DFT results

| crystal | theory | remark | adsorption energy relative to the free atom (negative = bound) [eV] |
|---|---|---|---|
| single Co adatom on Cu(100) with 0.25 ML In substituted into the top layer | r²SCAN+rVV10 | this method missed its lab check on metal adatoms; the adatom is metastable, as it's lower once it enters or rearranges the surface; the added element's arrangement is assumed | -3.233 |
| single Ru adatom on a pseudomorphic Cu monolayer on Ru(0001) | r²SCAN+rVV10 | this method missed its lab check on metal adatoms; the adatom is metastable, as it's lower once it enters or rearranges the surface; it's partly embedded in the top layer; the added element's arrangement is assumed | -4.146 |
| Cu/W(110) (single adatom, 1.5% biaxial tensile strain) | DFT (PBEsol) | the same calculation in r2SCAN+rVV10 missed its lab check on metal adatoms | -3.932 |